Ga5CuRh4 (P4/mmm, no. 123); DFT (r2SCAN); states at the Fermi level per eV per atom of its element (Rh 4d) 0.36; states at the Fermi level per eV per atom of its element (Cu 3d) 0.072; states at the Fermi level per eV per atom of its element (Ga 4s) 0.054; states at the Fermi level per eV per atom of its element (Ga 4p) 0.13
NbAgTeO6 (P-31c, no. 163); r2SCAN shifted to the HSE06 gap; refractive index at 589 nm (across c) 2.31; refractive index at 589 nm (along c) 2.09
CrIn2MgF6 (I4/mmm, no. 139); r2SCAN+U; electrons per atom (filled shells, In 5s) 1.8; band centre from the valence band top (filled shells, In 5s) -2.99 eV; electrons per atom (filled shells, In 5p) 0.5; band centre from the valence band top (filled shells, In 5p) -6.02 eV; electrons per atom (filled shells, Cr 3d) 4.3; band centre from the valence band top (filled shells, Cr 3d) -1.88 eV
SnGeO3 (R-3, no. 148); r2SCAN+rVV10; electron density of states mass 3.6 m_e; effective density of conduction states at 300 K 1.7e+20 per cm³; distance to the next conduction band 1.14 eV; hole mass 0.52 m_e; hole density of states mass 0.53 m_e; effective density of valence states at 300 K 9.6e+18 per cm³
AuGeSi (Amm2); DFT (r2SCAN); formation energy 0.08 eV per atom
Ni4LaSb2 (P42/mnm, no. 136); DFT (r2SCAN); volume 17.1 Å³ per atom
AgMg5Ba6 (Cmmm, no. 65); DFT (r2SCAN); unscreened plasma energy of free electrons 3.35 eV; least unscreened plasma energy over polarisations 3.28 eV; lowest plasmon 8.44 eV; sunlight absorbed by an opaque piece 43 %; daylight through a 10 nm film 35 %; width of hyperbolic range 0.00 eV
ZnHgTe2 (I-42d, no. 122); r2SCAN+rVV10; mean electron effective mass 0.06 electron masses
RbAlUS4 (P-1); r2SCAN+rVV10; magnetisation 0.13 T
C12H26N6O8 (P-1, no. 2); r2SCAN+rVV10; electrons per atom (filled shells, C 2p) 2.4; band centre from the valence band top (filled shells, C 2p) -4.60 eV; electrons per atom (filled shells, H 1s) 0.6; band centre from the valence band top (filled shells, H 1s) -5.64 eV; electrons per atom (filled shells, O 2p) 4.7; band centre from the valence band top (filled shells, O 2p) -2.80 eV
Hg2MgTe3 (Cc, no. 9); r2SCAN+rVV10; gap slope with pressure 75.3 meV/GPa; computed gap slope with log volume -3.11 eV; computed least direct gap slope with log volume -3.11 eV; hydrostatic bulk modulus 41.4 GPa
C6H10Br2HgN2S4 (P-1, no. 2); r2SCAN + SOC; valence spin splitting 0.00 meV; valence spin splitting coefficient α 0.00 eV Å; conduction spin splitting 0.00 meV; conduction spin splitting coefficient α 0.00 eV Å
In2Zr5Hf (Pbam, no. 55); DFT (r2SCAN); electrons per atom (filled shells, Hf 5d) 3.0; band centre from the Fermi level (filled shells, Hf 5d) -1.49 eV; electrons per atom (filled shells, Zr 4d) 3.1; band centre from the Fermi level (filled shells, Zr 4d) -1.43 eV; electrons per atom (filled shells, In 5s) 1.1; band centre from the Fermi level (filled shells, In 5s) -6.33 eV
Rh2SrB2 (I4/mmm, no. 139); DFT (r2SCAN); unscreened plasma energy of free electrons 2.52 eV; least unscreened plasma energy over polarisations 1.90 eV; lowest plasmon 13.65 eV; sunlight absorbed by an opaque piece 57 %; daylight through a 10 nm film 39 %; width of hyperbolic range 0.00 eV
Tl2B2Se7 (C2/c, no. 15); r2SCAN+rVV10; elastic constant (C44) 12.6 GPa; elastic constant (C55) 19.3 GPa; elastic constant (C66) 4.6 GPa; elastic constant (C15) 16.7 GPa; elastic constant (C25) 0.9 GPa; elastic constant (C35) 8.4 GPa
Al6Pt3Ca (P21/m, no. 11); DFT (r2SCAN); volume 17.5 Å³ per atom